CePt4B (P6/mmm) by r2SCAN (remark: the magnetic order is undecided) -> largest local moment 0.91 μB, saturation magnetization 0.11 T, magnitude of the spin polarisation P at the Fermi energy 61 %
Mg2HgSe3 (Cc, No. 9), Na(Hg) by the study of a defect (r²SCAN+rVV10, against HSE06's band edges, with one trapped carrier's self-interaction removed) -> defect formation energy E_f (EF at midgap, most favorable chemical potentials) 0.61 eV
Ni16Ti7RuO32 (P-43m, No. 215) by HSE06 -> calculated band gap Eg 2.86 eV
Fe10AlB3 (Fm-3m, No. 225), (3 1 1) facet by r2SCAN -> surface energy per unit area 2.51 J/m^2
Li5Sr2Pd5 (Pmmm, No. 47), S(i) by r2SCAN -> change in total magnetic moment of the cell on adding one S atom 0.00 μB
zircon-type scandium phosphate (I41/amd, No. 141), H(i) by r²SCAN, against HSE06's band edges -> position of the defect's donor level below E_CBM 1.89 eV, energy separation between the deepest defect level and the nearest band edge 1.89 eV, acceptor ionization energy ΔEA from the valence band edge 4.81 eV, formation energy of H_i⁺ at the VBM relative to H2 gas -1.70 eV
Th2Zr3Si4 (P21/c, No. 14), (1 1 0) facet by RPBE -> ΔE_ads of undissociated N2 at the RPBE level -1.99 eV
SrNi10Sb6 (Pnma), (210) surface, slab: large by learned potential, on a structure that it relaxed and DFT didn't -> MLIP adsorption energy of H (MLIP-relaxed structure, no DFT relaxation) -0.727 eV
AgCu2SbSe4 (I-42m, No. 121), (0 0 1) facet by r2SCAN -> surface energy per unit area 0.29 J/m^2
Pt15RuSe16 (Fmmm) by r2SCAN -> largest local moment 1.46 μB, saturation magnetization 0.00 T, FM stabilisation energy against the most favourable competing order -4 meV per magnetic atom
WSi (P4/nmm, No. 129), (1 1 0) facet by r2SCAN -> electron work function 4.52 eV
GaCrO3 (C2/c, No. 15), neutral V(O), O-rich regime by r²SCAN+U -> E_form 4.76 eV
wurtzite ZnO (P63mc) by r2SCAN -> heat of formation -1.64 eV per atom; vs lab value: formation enthalpy = -348.3 kJ/mol, or -1.805 eV/atom (zincite, 298 K)
InSn2Bi (I-42d, No. 122) by PBEsol -> total magnetic moment per atom 0.00 μB per atom
InGaS3 (P61, No. 169) by r²SCAN+rVV10 -> shear modulus G 20 GPa, modulus of elasticity in tension 50 GPa
Ag4TeSe5 (P1, No. 1) by DD-r²SCANH with spin-orbit coupling -> calculated band gap Eg 1.14 eV
Bi2P4O13 (C2/c, No. 15) by HSE06 -> calculated lowest direct bandgap 6.37 eV, calculated Eg (with SOC) 5.32 eV
Mn5V4O12 (C2/c) by r²SCAN+U -> largest local moment 4.01 μB, saturation magnetization 0.15 T, FM stabilisation energy against the most favourable competing order -21 meV per magnetic atom
Zn2P2Se6 (C2/m) by r²SCAN+rVV10 -> volume per atom 23.0 A^3/atom
Y2Cu2Cd (P4/mbm), (110) surface by r2SCAN -> surface energy per unit area 1.29 J/m^2
SrRh3Sb2 (C2/m, No. 12), (1 0 0) facet by PBEsol -> surface energy per unit area 1.14 J/m^2
Sb2TeSe2 (R-3m, No. 166) by optB86b-vdW -> layer exfoliation energy 24.7 meV/Å²
SmRh3Ge2 (Imma, No. 74) by r2SCAN -> bulk modulus 167 GPa
PtCu6 (R-3, No. 148) by r2SCAN -> calculated band gap Eg 0.00 eV
CaCd2As2 (P-3m1) by HSE06 -> calculated band gap Eg 0.96 eV
calcite-type gallium borate by HSE06 -> clamped-ion dielectric permittivity ε(∞) 3.36, minimum optical phonon frequency at q = 0 220 cm-1, highest optical phonon frequency for q → 0 including the nonanalytic term 1444 cm-1
antiperovskite Ni3InN by PBEsol -> shear modulus G 73 GPa, modulus of elasticity in tension 196 GPa
V7Ge (Pm-3) by RPA on RPBE's orbitals, for r²SCAN's lowest face -> surface energy in the random phase approximation 2.69 J/m^2
Ba3Pb2O7 (I4/mmm) by r2SCAN -> bulk modulus 105 GPa
Mn3Ni12Cu (P4/mmm) by r2SCAN -> calculated band gap Eg 0.00 eV
Y4TiN5 (I4/mmm), (110) surface by r2SCAN -> surface energy per unit area 0.89 J/m^2
Fe4GaAl3 (Pmmm, No. 47) by r2SCAN -> total magnetic moment per atom 0.00 μB per atom